Calculated properties

compound  symmetry  system  theory  result
Cu8Li5Zn  C2/m  -  r²SCAN  DOS near EF (about ±0.4 eV) 0.277 states/eV per atom; mixing energy relative to Cu4Zn3 and Cu4Li3 in the Immm structure -19.88 meV/atom
matlockite-type BaFCl(100) slab  -  film 10.9 angstroms in thickness  r²SCAN  ionization energy 6.32 eV
GaSF  -  Cd_Ga defect in a sheet, site fraction 1/12  BLYP  net μ_spin per cell 1 μB; largest atomic spin magnetic moment 0.240 μB
tetragonal PdAu6Cu  #123  neutral v_Au defect (next to 8 Au and 4 Cu), 32 atoms/cell  GGA-PBEsol  DOS near EF (about ±0.4 eV) 0.321 states/eV per atom